{"compound": "Ga2SbBi", "space_group": "P-4m2", "system": "neutral Bi vacancy, cell size N_atoms = 32", "method": "DFT (r2SCAN)", "remark": "doubtful", "net spin magnetisation per cell [Bohr magnetons]": 0.210, "largest single-site spin moment (m_max) [Bohr magnetons]": 0.019}
{"compound": "ordered Ba0.5Sr0.5Au2", "space_group": "P6/mmm", "method": "PBEsol+D3(BJ)", "calculated bandgap [eV]": 0.00}
{"compound": "Ga2Ba6O", "space_group": "P21/c", "system": "Cs-on-Ba substitution (site 1 of 3), site fraction 1/24", "method": "DFT (r2SCAN)", "substitution energy E_sub [eV]": 0.93}
{"compound": "Fe3MnHf4", "space_group": "P4/mmm", "method": "DFT (PBEsol)", "lattice parameter along the a axis [angstrom]": 3.100, "c-axis lattice parameter [angstrom]": 12.42}
{"compound": "CuNiCo4", "space_group": "P-6", "method": "DFT (PBEsol)", "N(E) within ~0.4 eV of E_F [states/eV per atom]": 1.028, "spin polarization near the Fermi level [%]": -65.80, "largest single-site spin moment (m_max) [Bohr magnetons]": 1.675}
{"compound": "ThCs2I6", "space_group": "P-3m1", "method": "hybrid DFT (HSE06)", "calculated widest DOS gap near the Fermi level E_F [eV]": 4.069, "calculated energy separation between the highest filled and lowest empty states [eV]": 4.069}
{"compound": "TaP", "space_group": "I41md", "system": "Mn-on-Ta substitution, site fraction 1/18", "method": "r2SCAN+rVV10", "substitution energy E_sub [eV]": 2.02}
{"compound": "PtFe4", "space_group": "I4/m", "system": "Zn-on-Pt substitution, site fraction 1/5", "method": "DFT (PBEsol)", "N(E) within ~0.4 eV of E_F [states/eV per atom]": 0.822, "spin polarization near the Fermi level [%]": -21.69, "net spin magnetisation per cell [Bohr magnetons]": 53.17, "largest single-site spin moment (m_max) [Bohr magnetons]": 2.655}
{"compound": "TiLiNaF6", "space_group": "P312", "method": "hybrid DFT (HSE06)", "formation energy per atom [eV atom⁻¹]": -3.36}
{"compound": "TiN3Cl3", "space_group": "P-1", "system": "S-on-Cl substitution (site 2 of 3), site fraction 1/12", "method": "r2SCAN+D3(BJ)", "lattice parameter along the a axis [angstrom]": 5.781, "unit-cell parameter b [angstrom]": 6.582, "c-axis lattice parameter [angstrom]": 7.645, "average nearest-neighbor distance at the doped site [angstrom]": 2.250, "change in cell volume per atom [%]": 0.785}
{"compound": "Ga2Ge2O7", "space_group": "C2/c", "method": "PBEsol0", "calculated bandgap [eV]": 5.37}
{"compound": "AlTiZrSc", "space_group": "P4/nmm", "system": "neutral Zr antisite on the Al site, cell size N_atoms = 32", "method": "DFT (LDA)", "N(E) within ~0.4 eV of E_F [states/eV per atom]": 1.147}